Calculated properties

We ran SevenNet-l3i5 (machine-learned potential) on IrAg2Zn6 (C2/m) and found that its elastic Debye temperature is 186.1 K. When W2TiVO8 (Imm2) is calculated with PBEsol, the elastic Debye temperature is 567.2 K. We ran PET-OMAD-S (machine-learned potential) on Sc3AsSeS (Imm2) and found that its elastic Debye temperature is 417.0 K. We ran PBEsol on Ta2Pt4Ni3 (C2/m) and found that its elastic Debye temperature is 339.4 K. We ran r2SCAN on ordered GeTe0.5S1.5 (C2) and found that its elastic Debye temperature is 210.0 K. We ran PBEsol on Sc2Pt2Ga3Al (Cm) and found that its elastic Debye temperature is 331.7 K. When Na4In3RhSe8 (R-3m) is calculated with PET-OMat-S (machine-learned potential), the elastic Debye temperature is 239.5 K. We ran SevenNet-l3i5 (machine-learned potential) on La3CeCo2Ni2N2 (Fmmm) and found that its elastic Debye temperature is 247.0 K. When Ti3Co2Si3 (Cmcm) is calculated with MACE-MPA-0 (machine-learned potential), the elastic Debye temperature is 564.8 K. When Nb8Ge (Fmmm) is calculated with PBEsol, the elastic Debye temperature is 311.8 K. We ran r2SCAN on CuI2Br (P21/m) and found that its elastic Debye temperature is 135.7 K. We ran PET-MAD-S 1.6 (machine-learned potential) on Ba3SrSn2Te6 (P1) and found that its elastic Debye temperature is 168.1 K. When IrPdPtAgO6 (R3) is calculated with HSE06, the elastic Debye temperature is 346.3 K. We ran MACE-MPA-0 (machine-learned potential) on Ti4Mn4VFe3Al4 (P-43m) and found that its elastic Debye temperature is 538.8 K. We ran PBEsol on AgCd2BSe4 (I-4) and found that its elastic Debye temperature is 217.8 K. We ran PBEsol on Sc5Se4S (Immm) and found that its elastic Debye temperature is 377.0 K. We ran PBEsol on PtPd8Sn2 (Immm) and found that its elastic Debye temperature is 252.6 K. We ran PBEsol on LaPtGe2 (Cmcm) and found that its elastic Debye temperature is 266.6 K. We ran PBEsol on In4PAsBi2 (Amm2) and found that its elastic Debye temperature is 172.7 K. We ran PET-OMat-S (machine-learned potential) on Y4SiPTe2 (P2/m) and found that its elastic Debye temperature is 309.2 K. We ran PBEsol on Hf3ZnO (Cmcm) and found that its elastic Debye temperature is 337.6 K. We ran PBEsol on CsAuH3 (I4/mmm) and found that its elastic Debye temperature is 143.6 K. When Co3NiPt4 (P1) is calculated with SevenNet-l3i5 (machine-learned potential), the elastic Debye temperature is 283.7 K. When FeAuSb4 (P2/m) is calculated with PBEsol, the elastic Debye temperature is 262.9 K. When Ag5SnSe6 (C2/m) is calculated with PBEsol, the elastic Debye temperature is 200.4 K. When Hf2WGa3 (R-3m) is calculated with HSE06, the elastic Debye temperature is 359.2 K. We ran PBEsol on Cs2TlAs (Amm2) and found that its elastic Debye temperature is 88.56 K. When CsRb3Sc4S8 (R3m) is calculated with MACE-MPA-0 (machine-learned potential), the elastic Debye temperature is 308.2 K. We ran PBEsol on Mg3Hg2Se5 (I-4m2) and found that its elastic Debye temperature is 184.7 K. We ran PBEsol on TiNb2Mo3 (Amm2) and found that its elastic Debye temperature is 360.2 K. We ran EAM (force field) on TaMoWAl (I4/mmm) (remark: doubtful: it relaxed to a cell whose proportions differ from the given one's by over 8%) and found that its elastic Debye temperature is 320.8 K. We ran r2SCAN on Sc5AsSe4 (Immm) and found that its elastic Debye temperature is 379.0 K.